{"compound": "Si3H8 on Si-precovered (8.8 nm⁻²), Si-terminated C54-TiSi2(111)", "system": "lateral cell area: 1.36 nm²", "method": "rev-vdW-DF2", "Si–H bond distance in the adsorbate [Å]": 1.50, "adsorbate Si–Si bond length [Å]": 2.35}
{"compound": "[CH3][N]1[SiH]2[N]([CH3])[C]12[CH3] adsorbed on Ir(111)", "method": "rev-vdW-DF2", "remark": "a pose with a barely broken bond is lower; some starts fell apart, so it may be short-lived", "Si–H bond distance in the adsorbate [Å]": 1.49, "Si–C bond distance in the adsorbate [Å]": 2.33, "adsorbate C–C bond length [Å]": 1.52}
{"compound": "SiHOC(CH3)(CHC(CH3)(O)) adsorbed on Si-terminated IrSi(011) (axes b < a < c)", "method": "rev-vdW-DF2", "Si–H bond distance in the adsorbate [Å]": 1.49}
{"compound": "Si2H6* on Si-terminated t-MoSi2(112)", "method": "rev-vdW-DF2", "Si–H bond distance in the adsorbate [Å]": 1.50, "adsorbate Si–Si bond length [Å]": 2.35}
{"compound": "SiH3I* on Si-terminated t-WSi2(112)", "method": "rev-vdW-DF2", "Si–H bond distance in the adsorbate [Å]": 1.49, "Si–I bond distance in the adsorbate [Å]": 2.49}